Calculated properties

HSE06 run on Cd3SSeTe (Imm2), on the lattice of Hg3SSeTe finished: calculated minimum vertical band gap = 1.353 eV